Calculated properties

MgPt2Ga in I4/mmm
functional: optB88-vdW
density of states within about 0.4 eV of the Fermi level: 0.261 states/eV per atom

Mn4AlGe in Pmc21, Sn substituting for Al, 1 in 4
functional: DFT-PBEsol
remark: doubtful: it relaxed to a cell whose proportions differ from the given one's by over 8%
density of states within about 0.4 eV of the Fermi level: 0.892 states/eV per atom
spin polarisation near the Fermi level: 11.59 %
net spin moment of the cell: 29.85 μB
largest spin moment on one atom: 2.104 μB

Ti$_{2}$Sn$_{2}$S$_{5}$Se$_{3}$ in Cm, monoclinic, $\mathrm{N_{S}}$ (site 3 of 4), 1 of 10 replaced
functional: PET-OMat-S (machine-learned potential)
substitution energy: 1.89 eV

LiInF$_{3}$, film, in (001) orientation,, thickness ≈ 13 Å, indices referred to the ordered cell
functional: HISS+SOC
work function: 5.50 eV

Sc$_{2}$N in P6$_{3}$mc, hexagonal, (11$\bar{2}$0)-oriented surface, 6.4 Å thick
functional: HISS
work function: 3.15 eV

MgScZrIr in F$\bar{4}$3m, cubic, (110)-oriented surface, 4.7 Å thick
functional: DFT-r2SCAN
surface energy: 1.27 J/m2

CdBr2, sheet
functional: r²SCAN+rVV10
ionization energy: 7.58 eV

Zr$_{2}$TiGeO$_{8}$ in Cmmm, orthorhombic, (010)-oriented surface, 10.0 Å thick
functional: DFT-HSE06
ionization energy: 7.73 eV